DFT results

compound, space group, system, functional, remark, result
θ-CuAl2, -, lithium substituting for aluminum, GGA-PBEsol, not checked against measurements, formation energy change ΔE_form for a -1.5% hydrostatic change in cell volume -9 meV; formation energy change ΔE_form for a +1.5% hydrostatic change in cell volume 5 meV; change in defect formation energy at -2% biaxial strain in the (001) plane 14 meV; change in defect formation energy at +2% biaxial strain in the (001) plane -62 meV; formation energy relative to the unstrained crystal at -1% strain under [100] uniaxial stress 3 meV; formation energy relative to the unstrained crystal at +1% strain under [100] uniaxial stress -9 meV
hexagonal La2O3, -, "hydrogen interstitial, in its lowest form at each charge", HSE, not checked against measurements, "shift of the defect formation energy on -1.5% hydrostatic volume change, q = -1, Fermi level pinned at the valence band maximum 34 meV; shift of the defect formation energy on +1.5% hydrostatic volume change, q = -1, Fermi level pinned at the valence band maximum -39 meV; formation enthalpy change of the defect in charge state -1 with -2% equibiaxial strain in the (001) plane, Fermi energy at the valence-band edge 136 meV; formation enthalpy change of the defect in charge state -1 with +2% equibiaxial strain in the (001) plane, Fermi energy at the valence-band edge -227 meV; strain-induced shift in formation energy for the lowest-energy defect orientation, uniaxial stress along [100], -1% strain, q = -1, EF = E_VBM -21 meV; strain-induced shift in formation energy for the lowest-energy defect orientation, uniaxial stress along [100], +1% strain, q = -1, EF = E_VBM -28 meV"
monoclinic HfO2, -, "hafnium vacancy paired with fluorine substituting for oxygen, in its lowest form at each charge", HSE, not checked against measurements, "shift of the defect formation energy on -1.5% hydrostatic volume change, q = -3, Fermi level pinned at the valence band maximum 160 meV; shift of the defect formation energy on +1.5% hydrostatic volume change, q = -3, Fermi level pinned at the valence band maximum -134 meV; formation enthalpy change of the defect in charge state -3 with -2% equibiaxial strain in the (001) plane, Fermi energy at the valence-band edge 369 meV; formation enthalpy change of the defect in charge state -3 with +2% equibiaxial strain in the (001) plane, Fermi energy at the valence-band edge -387 meV; change in defect formation energy at -1% strain under uniaxial stress along [100], charge state -3, Fermi level at the VBM 152 meV; change in defect formation energy at +1% strain under uniaxial stress along [100], charge state -3, Fermi level at the VBM -162 meV"
zinc-blende ZnS, F-43m, "sulfur divacancy, in its lowest form at each charge", HSE, not checked against measurements, "shift of the defect formation energy on -1.5% hydrostatic volume change, q = +2, Fermi level pinned at the valence band maximum 32 meV; shift of the defect formation energy on +1.5% hydrostatic volume change, q = +2, Fermi level pinned at the valence band maximum -58 meV; ΔEf at -2% biaxial strain in the (001) plane, lowest-energy defect orientation, q = +2, EF = E_VBM 55 meV; ΔEf at +2% biaxial strain in the (001) plane, lowest-energy defect orientation, q = +2, EF = E_VBM 31 meV; strain-induced shift in formation energy for the lowest-energy defect orientation, uniaxial stress along [110], -1% strain, q = +2, EF = E_VBM 43 meV; strain-induced shift in formation energy for the lowest-energy defect orientation, uniaxial stress along [110], +1% strain, q = +2, EF = E_VBM 12 meV"
4H-SiC, -, "fluorine substituting for carbon paired with carbon on the silicon site, in its lowest form at each charge", HSE, not checked against measurements, "shift of the defect formation energy on -1.5% hydrostatic volume change, q = +1, Fermi level pinned at the valence band maximum -64 meV; shift of the defect formation energy on +1.5% hydrostatic volume change, q = +1, Fermi level pinned at the valence band maximum 56 meV; formation enthalpy change of the defect in charge state +1 with +2% equibiaxial strain in the (001) plane, Fermi energy at the valence-band edge 35 meV; strain-induced shift in formation energy for the lowest-energy defect orientation, uniaxial stress along [100], -1% strain, q = +1, EF = E_VBM -5 meV; strain-induced shift in formation energy for the lowest-energy defect orientation, uniaxial stress along [100], +1% strain, q = +1, EF = E_VBM 5 meV"
monoclinic InGaZnO4, P2/m, "indium vacancy paired with tin substituting for indium, with its cations ordered, in its lowest form at each charge", HSE, not checked against measurements, "shift of the defect formation energy on -1.5% hydrostatic volume change, q = -2, Fermi level pinned at the valence band maximum -27 meV; shift of the defect formation energy on +1.5% hydrostatic volume change, q = -2, Fermi level pinned at the valence band maximum 17 meV; formation enthalpy change of the defect in charge state -2 with -2% equibiaxial strain in the (001) plane, Fermi energy at the valence-band edge -125 meV; formation enthalpy change of the defect in charge state -2 with +2% equibiaxial strain in the (001) plane, Fermi energy at the valence-band edge -6 meV; change in defect formation energy at -1% strain under uniaxial stress along [100], charge state -2, Fermi level at the VBM -18 meV; change in defect formation energy at +1% strain under uniaxial stress along [100], charge state -2, Fermi level at the VBM 7 meV"
wurtzite GaN, -, "indium substituting for gallium, in its lowest form at each charge", HSE, not checked against measurements, "hydrostatic strain-induced shift in formation energy for charge state q = 0 at ΔV/V = -1.5% 138 meV; hydrostatic strain-induced shift in formation energy for charge state q = 0 at ΔV/V = +1.5% -133 meV; formation energy at -2% (001) biaxial strain relative to the unstrained crystal, q = 0 287 meV; formation energy at +2% (001) biaxial strain relative to the unstrained crystal, q = 0 -276 meV; formation energy relative to the unstrained crystal at -1% strain under [100] uniaxial stress, defect charge 0 48 meV; formation energy relative to the unstrained crystal at +1% strain under [100] uniaxial stress, defect charge 0 -49 meV"
alpha-Al2O3, R-3c, "germanium substituting for aluminum, in its lowest form at each charge", HSE, not checked against measurements, "shift of the defect formation energy on -1.5% hydrostatic volume change, q = +1, Fermi level pinned at the valence band maximum 42 meV; shift of the defect formation energy on +1.5% hydrostatic volume change, q = +1, Fermi level pinned at the valence band maximum -39 meV; formation enthalpy change of the defect in charge state +1 with -2% equibiaxial strain in the (001) plane, Fermi energy at the valence-band edge 150 meV; formation enthalpy change of the defect in charge state +1 with +2% equibiaxial strain in the (001) plane, Fermi energy at the valence-band edge 75 meV; change in defect formation energy at -1% strain under uniaxial stress along [100], charge state +1, Fermi level at the VBM 27 meV; change in defect formation energy at +1% strain under uniaxial stress along [100], charge state +1, Fermi level at the VBM 14 meV"